Calculated properties

| Crystal | Symmetry | Method | Density of states within about 0.4 eV of the Fermi level [states/eV per atom] |
|---|---|---|---|
| Ge6SiC | P1 | BEEF-vdW | 0.106 |